Simulation summary

zircon (ZrSiO₄), interstitial nickel, with the pure elements as reservoirs
functional: HSE06 hybrid DFT
remark: a lower state may be missing; a hybrid suits this metal reservoir poorly; not checked against measurements
defect formation energy ΔHD,q (q = -2, EF = EV): 15.81 eV